Computed values

Cu2 Ga1 Y2 [Cmmm] was studied in PBEsol, where its theoretical VBM–CBM gap equals 0.00 eV.

Within HLE16, Ba6 K3 O3 P2 Sb1 [C2/m] is found to have a theoretical VBM–CBM gap of 1.20 eV.

S4 Sn3 Te4 Ti1 [C2] (ε_biax = +1.5% in the (100) plane) was studied in r2SCAN, where its theoretical VBM–CBM gap equals 0.00 eV.

Within B1WC, Ba3Mg2Cu2As4 [P-3m1] is found to have a theoretical VBM–CBM gap of 1.01 eV.

S1 Te1 V1 [P2/m] (opposite spins on successive (001) layers) was studied in LDA, where its theoretical VBM–CBM gap equals 0.00 eV.

SrAg2SeTe [P3m1] (+3% biaxial strain in the (10-10) plane) was studied in DD-PBE0, where its theoretical VBM–CBM gap equals 0.94 eV.

Within LDA, C8H19AlCl2N2 [P21] is found to have a theoretical VBM–CBM gap of 4.25 eV.

Within r2SCAN, Cr7 V1 [I4/mmm] (under an applied pressure of 2 GPa) is found to have a theoretical VBM–CBM gap of 0.00 eV.

Mo2 S8 Ti1 W1 [Imm2] (+2.4% axial strain along [001] at fixed cross-section) was studied in rev-vdW-DF2, where its theoretical VBM–CBM gap equals 0.00 eV.

Within HSE06, Cr1 P2 [P63/mmc] is found to have a theoretical VBM–CBM gap of 0.68 eV.

Within MGGAC, TaPdTe4 [Cm] (+1% biaxial strain in the (100) plane, other dimensions held) is found to have a theoretical VBM–CBM gap of 0.00 eV.

Within MS-PBEl, Pb7 S6 Te1 [R-3m] is found to have a theoretical VBM–CBM gap of 0.60 eV.

Within r2SCAN, Cu6In2SnSb [P-6m2] is found to have a theoretical VBM–CBM gap of 0.00 eV.

Within LDA, a nanosheet of As5 P1 (biaxially strained in plane by +0.75%) is found to have a theoretical VBM–CBM gap of 0.27 eV.

Ba3 Nb2 O9 Sr1 [P63/mmc] (under biaxial strain of +3% in the (0001) plane, other dimensions fixed) was studied in PBE0@PBE, where its theoretical VBM–CBM gap equals 5.91 eV.

Within HSE12, Co1 Pb1 [C2/m] (at the lattice parameters of CoSn) is found to have a theoretical VBM–CBM gap of 0.00 eV.